r2SCAN+SOC predicts that HfZr2Cu (P4/mmm, tetragonal) ((001)-plane biaxial strain: +1.6%, cell clamped out of plane) has a density of states within about 0.2 eV of the Fermi energy of 0.821 states/eV per atom, an average Fermi velocity of 2.669 10⁵ m/s, a strain energy of 7.577 meV/atom and an average of the two in-plane principal stresses (tension taken as positive) of 3.608 GPa.